body-centered tetragonal In (110)/monoclinic ScNbO₄ (111̄) interface / r²SCAN+rVV10 / smallest cross-interface atomic separation: 2.32 Å / interface dipole Δ: 0.06 eV
orthorhombic HfSi (001)/monoclinic Gd₃BiO₃ (001) interface / r²SCAN+rVV10 / smallest cross-interface atomic separation: 2.15 Å / interface dipole Δ: 1.43 eV
TiH2 on diamond(001) / r²SCAN with HSE06 band edges (remark: this method failed its lab check) / electron injection barrier: 3.61 eV / hole injection barrier: 1.68 eV
SrGe deposited on SiGe (110) / r²SCAN with HSE06 band edges / electron injection barrier: 0.53 eV / hole injection barrier: 0.50 eV
orthorhombic Ni₂Ge (001)/anti-Ruddlesden-Popper Ca₄P₂O (110) interface / r²SCAN+rVV10 / smallest cross-interface atomic separation: 2.01 Å / interface dipole Δ: 3.02 eV
I41/amd Sn(100) on Pm-3m ScPt(110) / r²SCAN+rVV10 / work per unit area to separate the interface into two free surfaces: 1.81 J m⁻² / smallest cross-interface atomic separation: 2.69 Å / ΔΦ (Sn relative to ScPt): 0.47 eV
cubic LaRh₂ (111)/hexagonal BeO (0001)A interface / r²SCAN+rVV10 / smallest cross-interface atomic separation: 2.18 Å / interface dipole Δ: 0.48 eV
HfOs deposited on GaN (0001) / DFT (r2SCAN) / interface energy: 1.51 J m⁻²
interstitial Li at the Ge/Si(111) interface, 1.95 × 10¹⁴ atoms per square centimeter / hybrid DFT (HSE06) / energy of segregation from the silicon interior to the interface: 0.05 eV / energy of segregation from the germanium interior to the interface: -0.10 eV / partitioning energy (bulk Ge minus bulk Si): 0.15 eV
Im-3m Mo(100) on I-42d CuAlTe2(001) / r²SCAN+rVV10 / smallest cross-interface atomic separation: 2.66 Å / interface dipole Δ: -1.36 eV
interface between Cu (001) and HfGeO₄ (001) / r²SCAN+rVV10 with HSE06 band edges / electron injection barrier: 1.72 eV
NiGe deposited on 4H-SiC (0001) / r²SCAN with HSE06 band edges (remark: this method failed its lab check) / electron injection barrier: 1.59 eV / hole injection barrier: 1.54 eV
CaCu5-type YCo₅ (101̄0)/tetragonal Ag₂BaGeS₄ (110) interface / r²SCAN+rVV10 (remark: this method failed a lab check: work of separation) / work per unit area to separate the interface into two free surfaces: 1.94 J m⁻²
cubic TiRu (111)/monoclinic PbTi₃O₇ (001) interface / r²SCAN+rVV10 (remark: this method failed a lab check: work of separation) / work per unit area to separate the interface into two free surfaces: 2.64 J m⁻²
hexagonal Cr₂AlC (0001) deposited on monoclinic PbTi₃O₇ (001) / r²SCAN+rVV10 with HSE06 band edges (remark: this method failed a lab check: a barrier's change between two metals on one substrate) / electron injection barrier: 0.59 eV / hole injection barrier: 2.69 eV
MoNi deposited on amorphous ZrO₂ / r²SCAN with HSE06 band edges (remark: a learned potential made the glass; doubtful) / hole injection barrier: 3.705 eV